First-principles data

## Sn$_6$S$_5$Se (No. 12)
DFT-HSE06 results
remark: without LO-TO splitting
ω$_{max}$(Γ): 213 1/cm

## MoZrGe$_2$Si$_2$ (No. 12)
DFT-r2SCAN results
enthalpy of formation: -0.25 eV/atom

## AuI (C2/m)
rVV10 results
frequency of the lowest Γ-point optical mode (negative values denote imaginary frequencies): 33.37 1/cm

## Ge$_2$Sn$_5$C (No. 25)
DFT-HSE06 results
volume per atom: 26.5 Å3/atom